{"compound": "Zn₃Cd₃SnGe₅As₁₂", "space_group": "P1, #1", "method": "MACE-MPA-0 (machine-learned potential)", "bulk modulus [GPa]": 57}
{"compound": "CaCuAs", "space_group": "P6̄m2, #187", "method": "PBEsol", "bulk modulus [GPa]": 72}